Sc2V3BiO9 (Cmc21); DFT (r2SCAN); magnetic moment: 0.00 μB per atom